YSc2O4 (Cmmm), (001) surface / r²SCAN+rVV10 / surface energy per unit area 0.59 J/m^2
(101̄1) HgCu₁₈Sr₁₇P₁₈ surface (P3̄m1) / r2SCAN / surface energy per unit area 0.95 J/m^2
(101) HfGe₁₁N₁₆ surface (Pm) / r2SCAN (remark: may be polar) / surface energy per unit area 1.67 J/m^2
(201̄) Ti₃Hf₂Si₄ surface (P2₁/c) / r2SCAN / surface energy per unit area 2.31 J/m^2
Bi4SeS5 (R-3m), (10-14) surface / r²SCAN+rVV10 / surface energy per unit area 0.44 J/m^2
(21̄1̄2) Zr₆N surface (P3̄1m) / r²SCAN+rVV10 / surface energy per unit area 2.13 J/m^2
(712̄) TaNiLaSrO₆ surface (Cm) / r²SCAN+U / surface energy per unit area 1.29 J/m^2
Y3Ni2Al9 (Immm), (031) surface, no spin / r2SCAN / surface energy per unit area 1.47 J/m^2
Ni-diopside (NiCaSi₂O₆), (010) slab / r²SCAN+U / surface energy per unit area 1.08 J/m^2
(311) MgEr₂Te₄ surface (Fd3̄m) / r²SCAN+rVV10 / surface energy per unit area 0.67 J/m^2
Ra4ZrO6 (R-3c), (11-20) surface / r2SCAN / surface energy per unit area 0.58 J/m^2
ErZnAsO (P4/nmm), (103) surface / r2SCAN (remark: may be polar) / surface energy per unit area 0.96 J/m^2
(011̄5) rhombohedral antimony selenide surface / r²SCAN+D4 / surface energy per unit area 0.27 J/m^2
(201̄) SnGe₂As₃ surface (C2/m) / optB86b-vdW / surface energy per unit area 0.20 J/m^2
(111) Pd₆Si surface (Cmcm) / r2SCAN / surface energy per unit area 1.48 J/m^2
Ru2WSi (I4/mmm), (100) surface / r2SCAN (remark: perhaps lowered by a distortion) / surface energy per unit area 1.52 J/m^2
(011̄2) Mg₂FeAlTi₂P₆O₂₄ surface (R3) / r²SCAN+U / surface energy per unit area 0.86 J/m^2
VW (Cmmm), (111) surface / r2SCAN / surface energy per unit area 3.12 J/m^2
ScTiNi2Sn2 (R3m), (01-12) surface, no spin / r2SCAN / surface energy per unit area 1.63 J/m^2
(001) Ti₃HfN surface (C2/m) / r2SCAN / surface energy per unit area 2.37 J/m^2
(101) Al₂Pt₂La surface (P4/nmm) / r2SCAN / surface energy per unit area 1.33 J/m^2
(011̄) PdBi₂₄Te₂₃Se₂₄ surface (P1) / r²SCAN+rVV10 / surface energy per unit area 0.38 J/m^2
(101) HgCs₂F₄ surface (I4/mmm) / r²SCAN+rVV10 / surface energy per unit area 0.40 J/m^2
Lu16Bi15AuO48 (R3), (01-12) surface / r2SCAN (remark: perhaps lowered by a distortion) / surface energy per unit area 0.74 J/m^2
(211) sillenite AlBi₁₂O₂₀ surface / r2SCAN / surface energy per unit area 0.46 J/m^2
(401̄) Rh₃Fe₄ surface (C2/m) / r2SCAN / surface energy per unit area 2.26 J/m^2
(0001) Ga₃Sc₁₀Sb₃ surface (P6̄2m) / r²SCAN+rVV10 / surface energy per unit area 1.21 J/m^2
SrAlGeH (P3m1), (01-11) surface / r²SCAN+rVV10 (remark: may be polar) / surface energy per unit area 1.21 J/m^2
(010) Bi₂InNa₃ surface (P2₁/c) / r²SCAN+rVV10 / surface energy per unit area 0.46 J/m^2
ZnSnSb2 (I-42d), (103) surface / r²SCAN+rVV10 / surface energy per unit area 0.72 J/m^2
(010) ZnBa₁₅O₄F₂₄ surface (Cm) / r2SCAN / surface energy per unit area 0.68 J/m^2
(213) HgAg₂GeTe₄ surface (I4̄) / r2SCAN / surface energy per unit area 0.31 J/m^2